Simulation summary

TiSeTe [P-6m2], +1.5% biaxial strain in the (0001) plane by rev-vdW-DF2 => strain normal to the (0001) plane -1.125 %
LaGa2 [P6/mmm], +1% biaxial strain in the (0001) plane by DFT (PBEsol) => strain normal to the (0001) plane -0.784 %
MgCdCo4O6 [P3m1], +2.25% biaxial strain in the (0001) plane by DFT (PBE) => strain normal to the (0001) plane -2.205 %
Pb2SeTe [R-3m], +1% biaxial strain in the (0001) plane by DFT (PBEsol) => strain normal to the (0001) plane -1.121 %
Ti6BSi2 [P-62m], +1.6% biaxial strain in the (0001) plane by DFT (PBEsol) => strain normal to the (0001) plane -1.293 %
VNbS4 [P-6m2], -1.2% biaxial strain in the (0001) plane by rVV10 => strain normal to the (0001) plane 0.694 %
Ga2Al3PSb4 [R3m], +2% biaxial strain in the (0001) plane by r2SCAN meta-GGA => strain normal to the (0001) plane -0.916 %
Ba3Au2 [R-3], +1% biaxial strain in the (0001) plane by DFT (PBEsol) => strain normal to the (0001) plane -0.999 %
Ba3FeN3 [P6_3/m], -3% biaxial strain in the (0001) plane by DFT (PBEsol) => strain normal to the (0001) plane 2.111 %
KNaCl2 [P-3m1], +0.75% biaxial strain in the (0001) plane by DFT (PBE) => strain normal to the (0001) plane -0.351 %
Co3Zn2O8 [P6_3mc], -0.5% biaxial strain in the (0001) plane by r2SCAN meta-GGA => strain normal to the (0001) plane 0.538 %
NaLiTe2 [P6_3/mmc], -1.5% biaxial strain in the (0001) plane by DFT (PBEsol) => strain normal to the (0001) plane 0.383 %